Computed values

Hg₂MgTe₃ (space group Cc, monoclinic), temperature: 300; HSE06; κL,avg (300 K, isotopically pure, BTE, HSE06) 0.96 W m⁻¹ K⁻¹; τ_4ph⁻¹/τ_tot⁻¹ for heat-carrying phonons at T = 300 K (HSE06, Boltzmann equation) 24.7 %; mean free path above which phonons carry half of the heat at 300 K (Boltzmann transport, HSE06) 99.7 nm